Computed values

[r²SCAN] amorphous 2:2:1 indium-gallium-zinc oxide, O atom (bonded to 1 In, 1 Ga and 1 Zn; 3.55 Å from the defect) at interstitial H (charge +1; as a hydroxyl; nearest metals Zn at 2.4 Å, Zn at 2.4 Å, In at 2.7 Å, In at 3.4 Å and Ga at 3.5 Å) (remark: not checked against measurements; a learned potential made the glass; without the cell's charged background, about 0.2 eV higher per unit of positive charge; with the core hole its sign may differ): initial-state O 1s binding-energy shift (relative to its element's mean in the defect-free film) = 0.15 eV, initial-state O 1s binding-energy shift (relative to the same atom without the defect) = 0.17 eV
[DFT-LDA] wurtzite AlN with Sc on 16.7% of the cation sites, (0001) film at -3% biaxial strain, one quasi-random Al40Sc8N48 cell, single domain (remark: not checked against measurements): piezoelectric constant e33 = 1.33 C/m², piezoelectric constant e31 = -0.82 C/m², piezoelectric constant e15 = -0.55 C/m², piezoelectric constant e31,f of a clamped film = -1.34 C/m²
[r2SCAN+rVV10] gaseous gallium tribromide (GaBr3), Ga atom (bonded to 3 Br), free gas-phase molecule: bond length Ga-Br = 2.25 Å
[RPBE//rev-vdW-DF2] reaction MoHCp(CO)2* → MoH(CO)2* + (Cp)* on Mo(110) (remark: a lower path, on which other bonds change too, may exist; DFT didn't follow the whole path): activation barrier from the adsorbed reactant = 2.36 eV